Crystal  Case  Functional  Remark  Shortest B–Cl bond length (central atom to ligand) [Å]  Longest B(center)–Cl(ligand) distance [Å]  B-N internuclear distance [Å]  Cl–B–Cl interatomic angle [deg]  Narrowest Cl–B–N angle [deg]  Widest Cl–B–N angle [deg]
gaseous BCl2(hmds)⁻  doublet, anion of: (bis(trimethylsilyl)amino)dichloroborane  ωB97X-D3(BJ)  the ion is at best metastable  1.868  1.883  1.495  111  115  116